Simulation summary

r2SCAN+rVV10 predicts that La3MnBi5 (P63/mcm) has a DOS(E_F) of 0.38 per eV per atom.

r²SCAN predicts that hexagonal Hf3Ir2Sn3 (P-62m) has a DOS(E_F) of 0.48 per eV per atom.

r²SCAN gives tetragonal SrScMgPt2 (I-4m2) a DOS(E_F) of 0.40 per eV per atom.

r²SCAN predicts that tetragonal BaCaLa2Ir (P4/mmm) has a DOS(E_F) of 0.73 per eV per atom.

r²SCAN gives trigonal Rh3Cu2Sb (P-3m1) a DOS(E_F) of 0.66 per eV per atom.

r²SCAN predicts that tetragonal HoFe2Ge2 (I4/mmm) has a DOS(E_F) of 0.31 per eV per atom.

r²SCAN gives monoclinic Mg7Zn2Al2 (C2/m) a DOS(E_F) of 0.34 per eV per atom.

r²SCAN predicts that orthorhombic ScZr2 (Cmcm) has a DOS(E_F) of 1.00 per eV per atom.

r²SCAN gives orthorhombic Mo2Ni3Pt3 (Immm) a DOS(E_F) of 0.80 per eV per atom.

r²SCAN predicts that monoclinic AgGa4Al (C2/c) has a DOS(E_F) of 0.36 per eV per atom.

r²SCAN gives hexagonal HfCo6Si4 (P-6m2) a DOS(E_F) of 0.39 per eV per atom.

r²SCAN gives rhombohedral Ba2Zn15In2 (R-3m) a DOS(E_F) of 0.20 per eV per atom.

r²SCAN gives tetragonal Pd2AuBi (P4/mmm) a DOS(E_F) of 0.32 per eV per atom.

r²SCAN predicts that monoclinic TcAl4 (Cm) has a DOS(E_F) of 0.36 per eV per atom.

r²SCAN gives monoclinic AuZn5Ga2 (Cm) a DOS(E_F) of 0.27 per eV per atom.

r²SCAN predicts that SrLa2Pd2 (P4/mbm) has a DOS(E_F) of 0.80 per eV per atom.